{"compound": "ordered In₁.₅Ga₀.₅O₃", "space_group": "R3, rhombohedral", "system": "-0.8% biaxial strain parallel to (0001)", "method": "DFT (PBEsol)", "V/N [Å³/atom]": 11.8}